crystal, symmetry, system, method, remark, result
BiRhBr6, C2, "sheet, 1 layer", r²SCAN+rVV10, doubtful, harmonic mean of the directional hole effective masses 5.028 mₑ
Rb2CuAgZn2S4, C2/m, -, DFT-r2SCAN, doubtful, harmonic mean of the directional hole effective masses 0.877 mₑ
LiNbRhIn, F-43m, -, DFT-r2SCAN, doubtful, harmonic mean of the directional hole effective masses 0.309 mₑ
MgSe, Cm, -, MS1, -, harmonic mean of the directional hole effective masses 0.646 mₑ
USOCl2, R3m, -, MS2, doubtful, harmonic mean of the directional hole effective masses 4.822 mₑ
Mg2GeSiAs4, I-4, -, DFT-PBEsol, -, harmonic mean of the directional hole effective masses 0.197 mₑ; VRH shear modulus G 25.91 GPa; E_VRH 67.90 GPa; single-crystal elastic constant C11 92.25 GPa; single-crystal elastic constant C12 44.81 GPa; single-crystal elastic constant C13 50.23 GPa
AuAlS2, C2/c, -, DFT-r2SCAN, -, harmonic mean of the directional hole effective masses 0.461 mₑ
Ba4Na4Se3SF4, I4mm, -, vdW-DF2, doubtful, harmonic mean of the directional hole effective masses 1.052 mₑ
ordered Sn1.5Ge1.5N4, Imm2, -, HLE16, -, harmonic mean of the directional hole effective masses 0.926 mₑ
HfSn2S4Se2, C2/m, "two-dimensional (2D) nanosheet, layer number N = 1", r²SCAN+rVV10, -, harmonic mean of the directional hole effective masses 0.250 mₑ
InAl3P2Sb2, P3m1, -, SCAN+rVV10, -, harmonic mean of the directional hole effective masses 0.256 mₑ
Cd2Zn4S2Te3Se, Cm, -, DFT-r2SCAN, -, harmonic mean of the directional hole effective masses 0.262 mₑ; CdZn2STe2–CdZn2SSe2 mixing energy (P3m1 endmembers as reference) 5.625 meV atom⁻¹